Computed values

Compound & Symmetry & Functional & Remark & Electron effective mass [m0] \\
\hline
tetragonal MgCdZn$_2$Te$_4$ (magnesium cadmium zinc telluride) & P$\bar{4}$m2, #115 & DFT-r2SCAN & - & 0.13 \\
tetragonal ordered Cs$_{0.5}$Rb$_{1.5}$Se & P$\bar{4}$m2, #115 & HSEsol & - & 0.33 \\
tetragonal AuGaTe$_2$ (gold gallium telluride) & I$\bar{4}$2d, #122 & HISS & - & 0.05 \\
trigonal Al$_6$PAs$_4$Sb & P3m1, #156 & LDA+SOC & doubtful: the gap is so narrow that the bands may be inverted & 0.18 \\
Ba5Bi2OTe & P4/mmm & AK13 & - & 0.38 \\
half-Heusler TiCoSb & F$\bar{4}$3m, #216 & DFT-PBEsol & - & 2.03 \\
trigonal Hf$_2$SnS$_2$Se$_4$ & P3m1, #156 & r²SCAN+D3(BJ) & - & 0.46 \\
orthorhombic ZnCdHfO$_4$ (zinc cadmium hafnium oxide) & Amm2, #38 & r²SCAN+D3(BJ)-ATM & - & 0.30 \\
tetragonal CdMg$_2$SeTe$_2$ & I$\bar{4}$m2, #119 & DFT-r2SCAN & - & 0.17 \\
cubic LiZrPdIn intermetallic & F$\bar{4}$3m, #216 & mTASK & doubtful & 1.13 \\
orthorhombic InGa$_2$Al$_2$As$_5$ (indium gallium aluminum arsenide) & Imm2, #44 & DFT (LDA) & - & 0.04 \\
orthorhombic CsAgO$_2$ (cesium silver oxide) & Pmmm, #47 & DFT (LDA) & - & 0.69 \\